DFT results

- Zr2CuZn (space group P4/mmm): DFT (r2SCAN) permittivity at 633 nm (ε1) -1.9, permittivity at 633 nm (ε2) 21
- Ni2 Sc2 Si1 (space group #15): DFT (r2SCAN) permittivity at 633 nm (ε1) -1.5, permittivity at 633 nm (ε2) 17
- Ca1 Ga2 Ni4 (space group #136): DFT (r2SCAN) permittivity at 633 nm (ε1) -8.6, permittivity at 633 nm (ε2) 20
- Ca2AgZn6 (space group Fm-3m): DFT (r2SCAN) permittivity at 633 nm (ε1) -20, permittivity at 633 nm (ε2) 10
- C1 Ga1 Y3 (space group #221): DFT (r2SCAN) permittivity at 633 nm (ε1) 7.9, permittivity at 633 nm (ε2) 16
- Ag9 Au2 Sb1 (space group #123): DFT (r2SCAN) permittivity at 633 nm (ε1) -14, permittivity at 633 nm (ε2) 6.0
- As1 Ge2 Zr5 (space group #140): DFT (r2SCAN) permittivity at 633 nm (ε1) 3.7, permittivity at 633 nm (ε2) 16
- Hf1 Mn1 Sb2 (space group #164): DFT (r2SCAN) permittivity at 633 nm (ε1) 4.5, permittivity at 633 nm (ε2) 15